Calculations on the (110) surface of CoNiAs [F-43m] (7.6 Å film) with PBEsol yield a density of states N(E) averaged over approximately EF ± 0.2 eV of 0.876 states/eV per atom.
Calculations on the (110) surface of RhZnSb [F-43m] (8.6 Å film) with PBEsol yield a density of states N(E) averaged over approximately EF ± 0.2 eV of 0.599 states/eV per atom.
With LDA, we obtain for V4W3Mn(110) [No. 123] (10.6 Å thick film) a density of states N(E) averaged over approximately EF ± 0.2 eV of 0.842 states/eV per atom.
Calculations on BaCa(101) [No. 129] (8.3 Å thick film) with HSE06 yield a density of states N(E) averaged over approximately EF ± 0.2 eV of 1.134 states/eV per atom.
With PBEsol, we obtain for a (101)-oriented film of V8Pt (t_film ≈ 11 Å, surface ∥ parent {310}_cubic, outermost V → Cr) a density of states N(E) averaged over approximately EF ± 0.2 eV of 1.113 states/eV per atom, a degree of spin polarisation around EF of 2.25 % and a highest spin magnetic moment among all atomic sites of 1.500 μB.
With TM, we obtain for In2PSb(10-10) [No. 164] (6.9 Å thick film) (remark: doubtful) a density of states N(E) averaged over approximately EF ± 0.2 eV of 0.323 states/eV per atom.
Calculations on Ag2CuSbTe4 [I-42m] with PBEsol yield a density of states N(E) averaged over approximately EF ± 0.2 eV of 0.441 states/eV per atom, a G_Hill of 10.92 GPa, an E_VRH of 30.57 GPa, an elastic tensor component C11 of 61.59 GPa, an elastic tensor component C12 of 44.90 GPa and an elastic tensor component C13 of 45.90 GPa.
With PBEsol, we obtain for BaPd2Sb2 [No. 129] a density of states N(E) averaged over approximately EF ± 0.2 eV of 0.527 states/eV per atom.